Computed values

Ag_Al in AlN (q = -2, defect density 1×10²⁰ cm⁻³, RTA at 300 K, without phonon-carrier scattering) was studied in HSE06 (partly with r2SCAN force constants) + T-matrix and Boltzmann transport (remark: the same calculation in r2SCAN missed its lab check on dopants that give free carriers; the defect's scattering is probably a little low; from a small supercell, whose images affect the defect strongly), where its phonon frequency (below which 50% of the heat is carried) equals 5.6 THz and its phonon mean free path (below which 50% of the heat is carried) equals 84 nm.

the conversion of adsorbed AlH(CH3)2 and adsorbed CoCl2 into adsorbed AlH(CH3)2Cl and adsorbed CoCl on Al/Co-terminated CoAl(110) was studied in optB88-vdW//rev-vdW-DF2 (remark: this method puts whole depositions too far uphill; the program warned about an electronic state), where its reaction energy (each species adsorbed separately) equals -0.07 eV.

An O atom (bonded to 1 In, 1 Ga and 1 Zn; 2.88 Å from the defect) at interstitial H (charge -1; as H on metal; nearest metals Zn at 1.6 Å, In at 2.5 Å, Zn at 2.7 Å, Zn at 3.0 Å and In at 3.1 Å) in underdense amorphous InGaZnO4 of density 4.75 g/cm³ was studied in DFT (r2SCAN) (remark: such values missed their lab check; a learned potential made the glass; usually not the lowest form at this charge; includes a lasting rearrangement of the glass), where its quadrupole coupling C_Q of ¹⁷O equals 4.13 MHz and its field-gradient asymmetry η equals 0.66.

Within B3LYP-D4/C-PCM, the second transition state in the aqueous cleavage of the Hf-O bond of Hf(OH)3-OZr(OH)3 (a cluster model of doped or mixed HfO2) by F⁻ (3 further explicit waters, etchant at 1 mol/L, a path on which the metal first binds the new group; at this point: 2 H transfers) is found to have a Hf-O distance (bond to the leaving group) of 2.081 Å and a magnitude of the imaginary frequency of 626 cm-1.

Gd_Al in α-Al2O3 (direction-averaged, at a neutral defect density of 1e20 cm^-3) was studied in r2SCAN + T-matrix and Boltzmann transport (remark: this method missed its lab check; may not be converged in the phonon mesh), where its lattice thermal conductivity at 300 K (with only the defect's mass change) equals 28.6 W/(m K) and its lattice thermal conductivity at 300 K (with only the defect's force-constant change) equals 30.6 W/(m K).

the gas-phase dissociative ionization e⁻ + Al(SiMe3)Cl2 → AlCl2 + SiMe3⁺ + 2 e⁻ was studied in B2GP-PLYP-D3(BJ)//ωB97X-D3(BJ) (remark: not checked against measurements), where its thermochemical threshold energy at 0 K equals 9.23 eV.

Within ωB97X-D3(BJ), gaseous RhH(acac)(cod)I (acac: acetylacetonate, cod: 1,5-cyclooctadiene) is found to have a dipole moment of 5.94 D.

The reaction Cl* + H* → HCl(g) (recombinative desorption) at facing atoms of two dimer rows (Si-Cl and Si-H) on H/Si(001)-(2×1), H-covered everywhere but the reaction site (2.36 nm² simulation cell) was studied in r2SCAN+rVV10, where its zero-point correction to the reaction energy (to the separated products) equals -0.07 eV.

Within DD-r2SCAN, the (B_Si + V_O) complex in hafnon (HfO4Si) (lowest-energy configuration for each charge state) (remark: the supercell may bias an open shell's anisotropy; not checked against measurements) is found to have a lowest principal value of the elastic dipole (positive if it expands the crystal) (charge +2, Fermi level at the valence band top) of -8.8 eV, a middle principal value of the elastic dipole (positive if it expands the crystal) (charge +2, Fermi level at the valence band top) of -3.9 eV and a highest principal value of the elastic dipole (positive if it expands the crystal) (charge +2, Fermi level at the valence band top) of 5.4 eV.

Within rev-vdW-DF2, the band of the symmetric Cu-N stretch of NH bonded to C and two Cu (one mode per cell) at the reacting site after the step aniline → NHPh* + H* (aniline dissociates at a bond to H) on bare (111)-oriented Cu (slab model with a cell area of 0.9 nm²) (remark: the product may have lower forms) is found to have a mean length of the stretching bonds of 2.050 Å.

Au on Pt's site beside a vacancy of Se in free-standing monolayer 1T-PtSe2 was studied in r2SCAN+rVV10 (remark: depends on the cell's size; not checked against measurements), where its binding energy (positive if they attract) (between neutral defects) equals 0.87 eV.

an isolated pair of neutral Sr and Y atoms (lowest electronic state found, positive if the Y end is positive) was studied in scalar-relativistic r2SCAN, where its dipole moment (2.2 Å apart) equals -2.90 D, its dipole moment (2.4 Å apart) equals -3.10 D, its dipole moment (2.6 Å apart) equals -3.18 D, its dipole moment (2.8 Å apart) equals 0.68 D and its dipole moment (3 Å apart) equals 0.16 D.

the gas-phase dissociative ionization e⁻ + HfOI → HfO⁺ + I + 2 e⁻ was studied in ωB97M-V//ωB97X-D3(BJ) (remark: not checked against measurements), where its thermochemical threshold energy at 0 K equals 10.59 eV.

Within r2SCAN on HSE06 geometries, F on O's site next to a vacancy of Si in Si2N2O [Cmc21] (charge -2, spin 1/2, about C1 symmetry, nucleus: N with 2 Si at 1.62 Å, 3.11 Å from the atom with the most spin) (remark: the sign means little, as η is near 1) is found to have a quadrupole coupling eQVzz/h of ¹⁴N of -0.95 MHz.

An O atom (bonded to 3 In at 2.05 to 2.13 Å) in a-In-Ga-O (cation ratio In:Ga = 3:1) (melt-quench model no. 2, without defects) was studied in r2SCAN with semicore states (remark: such values missed their lab check; a learned potential made the glass), where its quadrupole coupling C_Q of ¹⁷O equals 2.25 MHz.

An O atom (bonded to 1 In and 2 Zn; 3.11 Å from the defect) at interstitial H (charge -1; as H on metal; nearest metals In at 1.9 Å, In at 1.9 Å, Zn at 3.5 Å, Zn at 3.5 Å and In at 3.6 Å) in amorphous InGaZnO_x (In/Ga/Zn molar ratio 4/2/3) was studied in LAK on r2SCAN geometries (remark: such values missed their lab check; a learned potential made the glass; usually not the lowest form at this charge; includes a lasting rearrangement of the glass), where its quadrupole coupling C_Q of ¹⁷O equals 5.41 MHz.